Computed values

AgCu₂In (P-6m2) by r2SCAN -> density 8.188 g/cm³, mean distance to the nearest neighbour 2.533 Å, lattice constant a 4.122 Å, lattice constant c 4.821 Å, mean distance from the In site to its 6 nearest neighbours 2.670 Å
TaMoN₂ (P-6m2) by PBEsol (remark: without LO-TO splitting) -> highest zone-center phonon 588 cm⁻¹
potassium tetrabromoplatinate (K₂PtBr₄) (P4/mmm), (001) plane strained biaxially by +1% by LAK -> volume 34.0 Å³ per atom
BeZnSeTe (P3m1), +1.5% biaxial strain in the (0001) plane, other dimensions held by PET-MAD-S 1.6 (machine-learned potential) -> energy relative to the unstrained cell 4.419 meV/atom, mean in-plane stress, positive in tension 2.000 GPa
TiNbMoRh (F-43m) by SevenNet-0 (machine-learned potential) -> shear modulus (Hill average) 28.07 GPa, Young's modulus (Hill average) 80.59 GPa, elastic constant C11 235.4 GPa, elastic constant C12 194.1 GPa, elastic constant C44 34.48 GPa, Poisson's ratio (Hill average) 0.435
Ga₂AlAs₃ (I-4m2), uniaxial [100] strain of +2.25% by r2SCAN -> computed band gap 1.18 eV
LiAg₂Ge (Fm-3m), at the lattice parameters of LiCu₂Ge by LDA -> density of states within about 0.2 eV of the Fermi level 0.194 states/eV per atom, mean Fermi velocity 12.75 10⁵ m/s
HfTaC₂ (P4/nmm), at the lattice parameters of HfZrC₂ by PBEsol -> resistivity from phonons at 300 K (in the basal plane) 52.16 μΩ cm, resistivity from phonons at 300 K (along c) 42.61 μΩ cm, electron-phonon coupling constant λ 1.022, electrons' mean free path at 300 K 3.378 nm
boron nitride (BN) (F-43m), (001) plane strained biaxially by +1% by MACE-MPA-0 (machine-learned potential) -> energy relative to the unstrained cell 2.916 meV/atom, mean in-plane stress, positive in tension 7.904 GPa
YGaN₂ (P-4m2), pressurized to 5 GPa by rSCAN -> volume 14.2 Å³ per atom
calcium metagermanate (CaGeO₃) (R-3c) by PBEsol (remark: without LO-TO splitting) -> highest zone-center phonon 795 cm⁻¹
VTaC₂ (P-6m2) by PET-OMat-S (machine-learned potential) -> volume 12.1 Å³ per atom
zinc silicon nitride (ZnSiN₂) (P3m1), (0001) plane strained biaxially by -2% by HSE06@PBE -> computed band gap 2.38 eV
Sc3PbSe4 (Pm-3m) by LAK (remark: doubtful: it includes the strain energy of another functional's geometry) -> formation energy -1.17 eV per atom
GaBNP (P3m1), (0001) plane strained biaxially by -1.5% by PBEsol -> bulk modulus 185 GPa
ScGaN2 (R-3m) by rSCAN -> volume 10.4 Å³ per atom
Ti₂Cd (I4/mmm), under biaxial strain of +1.6% in the (001) plane, other dimensions fixed by PBEsol (remark: without LO-TO splitting) -> highest zone-center phonon 265 cm⁻¹
fluorite-type AuIn₂ by RPBE+D3 -> density of states within about 0.2 eV of the Fermi level 0.357 states/eV per atom, mean Fermi velocity 11.36 10⁵ m/s
dimagnesium silicide (Mg₂Si) (Fm-3m), uniaxial [111] strain of +2.4% by PBE -> energy relative to the unstrained cell 3.916 meV/atom, uniaxial stress, positive in tension 2.332 GPa
Hg4TeS3 (P-43m) by HSE06 (remark: doubtful: it includes the strain energy of another functional's geometry) -> energy of mixing from HgTe and HgS in the F-43m structure 29.16 meV/atom
3C-carborundum, uniaxial [110] strain of -2% by PBE+D3 (remark: doubtful) -> electron effective mass 0.29 electron masses; vs expt.: unstrained SiC (zincblende, F-43m): electron mass 0.31 m_e
zincblende cadmium(II) telluride (F-43m), (001) plane strained biaxially by +3% by GW (G0W0 from PBE) -> computed band gap 1.21 eV; vs expt.: unstrained CdTe (cubic, F-43m): band gap 1.45 eV
dibarium nitride (Ba₂N) (R-3m), under biaxial strain of +3% in the (0001) plane, other dimensions fixed by PBEsol -> lowest optical phonon at the zone centre (negative if imaginary) 57.28 cm⁻¹
ordered CaTe₀.₂₅S₀.₇₅ (Pm-3m) by PET-OMAD-S (machine-learned potential) -> shear modulus (Hill average) 34.63 GPa, Young's modulus (Hill average) 85.41 GPa, highest zone-centre vibration of the computed cell 275.6 cm⁻¹, energy of mixing from CaS and CaTe in the Fm-3m structure 92.89 meV/atom, Poisson's ratio (Hill average) 0.233, longitudinal speed of sound in a polycrystal 5.558 km/s